Computed values

Q: What does r2SCAN give for orthorhombic Pb2CdS3 (space group Immm, #71) (biaxially strained by +1.6% in the (001) plane)?
A: The energy difference ΔE with respect to the unstrained lattice is 4.270 meV per atom and the average in-plane stress (tensile positive) is 1.706 GPa.

Q: What does GW (G0W0@r2SCAN) give for tetragonal CdAgAsS4 (space group I-4, #82)?
A: The calculated E_g is 2.62 eV.